First-principles data

crystal	space group	theory	minimum first-shell coordination distance d_min of S [angstrom]	distance from S to its farthest first-shell neighbor [angstrom]
monoclinic ordered PdSe1.5S0.5	P21	rev-vdW-DF2	2.280	2.386
monoclinic ZrSn3S8	C2/m	PBE+D3(BJ)	2.556	2.627